DFT results

DFT-LDA predicts that a nanosheet of ordered SnS₁.₅Se₀.₅ [Cm] (number of layers: 2) (remark: doubtful) has an electron affinity of 5.73 eV. r2SCAN meta-GGA predicts that a (010) film of Pb3Sn2Se5 (about 9 Å thick ({100} on the underlying cubic axes), with Zn for the outermost Sn) has an electron affinity of 4.05 eV.